anatase titanium dioxide, point defect N(O), total magnetization (μB): 2 for q = +3, 1 for q = +2, metastable minimum for q = +3
functional: DFT (r2SCAN)
remark: one charge is never the lowest (negative U); a lower electronic state was found; one vibration describes it poorly; such barriers missed their lab check, and real ones can be far lower
classical electron capture barrier at charge +3 from the configuration coordinate diagram: 0.10 eV

monoclinic HfO2 (P21/c), Mg on Hf's site next to a vacancy of O, on the O site with 3 Hf neighbours at a mean 2.08 Å, net spin 0 μB at charge +2 and 1 μB at charge +1
functional: DFT (r2SCAN)
remark: one charge is never the lowest (negative U); one vibration describes it poorly; from an extrapolated curve; such barriers missed their lab check, and real ones can be far lower
classical electron capture barrier at charge +2 from the configuration coordinate diagram: 0.06 eV
Marcus barrier height for electron trapping at the defect with charge +2: 0.13 eV

rutile tin dioxide (P4₂/mnm), point defect C(O), spin-polarized, total moment 0 μB at charge state +6 and 1 μB at charge state +5
functional: DD-r2SCAN
remark: it has rearranged away from the named sites; the same atoms are lower as another defect; one charge is never the lowest (negative U); an unsure charge correction; such barriers missed their lab check, and real ones can be far lower
classical hole capture barrier at charge +5 from the configuration coordinate diagram: 0.18 eV

monoclinic gallium oxide, point defect P(O), on the O site with 4 Ga neighbours at a mean 2.01 Å, and after taking an electron on the O site with 3 Ga neighbours at a mean 1.87 Å, net spin 0 μB at charge +7 and 1 μB at charge +6
functional: HISS
remark: it has rearranged away from the named sites; the same atoms are lower as another defect; one charge is never the lowest (negative U); an unsure charge correction; one vibration describes it poorly; the host also self-traps holes; such barriers missed their lab check, and real ones can be far lower
classical hole capture barrier at charge +6 from the configuration coordinate diagram: 0.06 eV

zirconium silicate (I4₁/amd), point defect P(Si), total magnetization (μB): 1 for q = -2, 0 for q = -3, metastable minimum for q = -3
functional: HISS
remark: one charge is never the lowest (negative U); a lower electronic state was found; such barriers missed their lab check, and real ones can be far lower
classical electron capture barrier at charge -2 from the configuration coordinate diagram: 0.19 eV
Marcus barrier height for electron trapping at the defect with charge -2: 0.16 eV

β-silicon nitride, nearest-neighbor P(Si)–Vac(N) pair, on N bonded to 3 Si at 1.74 Å on average, magnetization 0 μB per cell at charge -2 and 1 μB per cell at charge -3
functional: HISS
remark: a lower electronic state was found; it has rearranged away from the named sites; such barriers missed their lab check, and real ones can be far lower
classical electron capture barrier at charge -2 from the configuration coordinate diagram: 0.05 eV
Marcus barrier height for electron trapping at the defect with charge -2: 0.03 eV

hafnon (hafnium silicate), vanadium substitutional on hafnium, spin-polarized, total moment 2 μB at charge state -1 and 3 μB at charge state -2
functional: hybrid DFT (HSE06)
remark: from an extrapolated curve; such barriers missed their lab check, and real ones can be far lower
classical electron capture barrier at charge -1 from the configuration coordinate diagram: 0.11 eV

silicon, nearest-neighbor Al(Si)–Cᵢ pair, total magnetization (μB): 1 for q = 0, 0 for q = -1, metastable minimum for q = 0
functional: hybrid DFT (HSE06)
remark: from an extrapolated curve; such barriers missed their lab check, and real ones can be far lower
classical hole capture barrier at charge -1 from the configuration coordinate diagram: 1.10 eV

α-quartz silica, nearest-neighbor P(Si)–Sn(Si) pair, spin-polarized, total moment 0 μB at charge state +1 and 1 μB at charge state 0
functional: hybrid DFT (HSE06)
remark: one vibration describes it poorly; such barriers missed their lab check, and real ones can be far lower
classical hole capture barrier at charge 0 from the configuration coordinate diagram: 1.80 eV
nonradiative hole capture barrier in the Marcus approximation, charge state 0 before capture: 1.17 eV

monoclinic zirconia (P2₁/c), point defect Sb(Zr), spin-polarized, total moment 0 μB at charge state +1 and 1 μB at charge state 0
functional: DFT (r2SCAN)
remark: one charge is never the lowest (negative U); the host also self-traps holes; such barriers missed their lab check, and real ones can be far lower
classical hole capture barrier at charge 0 from the configuration coordinate diagram: 0.61 eV
nonradiative hole capture barrier in the Marcus approximation, charge state 0 before capture: 0.48 eV

IGZO (P2/m), nearest-neighbor Sn(Ga)–Fᵢ pair, cation-ordered cell, M = 1 μB at charge +1, M = 0 μB at charge 0
functional: HISS
remark: one vibration describes it poorly; such barriers missed their lab check, and real ones can be far lower
classical electron capture barrier at charge +1 from the configuration coordinate diagram: 0.10 eV

α-alumina (R3̄c), point defect C(O), total magnetization (μB): 1 for q = -1, 0 for q = -2, metastable minimum for q = -1
functional: DFT (r2SCAN)
remark: such barriers missed their lab check, and real ones can be far lower
classical electron capture barrier at charge -1 from the configuration coordinate diagram: 0.91 eV
Marcus barrier height for electron trapping at the defect with charge -1: 0.92 eV
nonradiative hole capture barrier in the Marcus approximation, charge state -2 before capture: 0.84 eV